- cubic Y2O3 (space group Ia-3), Al on Y's site next to Al on Y's site, charge +1, spin 1/2, on the Y site with 6 O at a mean 2.28 Å and the Y site with 6 O at a mean 2.28 Å, about C1 symmetry, nucleus: Al with 4 O at 1.82 to 1.88 Å, part of the defect, 3.02 Å from the atom with the most spin: r²SCAN on HSE06 geometries (remark: a lower, rearranged state exists) ²⁷Al quadrupolar coupling constant -4.91 MHz, N↑ − N↓ in the atom's Voronoi cell -0.005 electrons
- surface step H₂* → 2 H* over the Si-terminated (112) facet of the tetragonal polymorph of MoSi₂ carrying 8.1 Cl per nm², 1.24 nm² cell: rev-vdW-DF2 (remark: the layer has a lower arrangement that the search missed; the surface itself rearranges; counts from the reactant's rearranged layer; may include a further rebuilding of the surface; DFT didn't follow the whole path) H–H separation in the transition state of the bond undergoing scission 0.77 Å, TS imaginary mode frequency with a frozen slab (absolute value) 365 cm-1, q_ads(TS), net Bader charge -0.01 e, ZPE correction to E_a,fwd 0.05 eV